DFT results

Calculations on GaScYN₃ (#44) with PBEsol yield a mean electron mass of 0.34 m_e.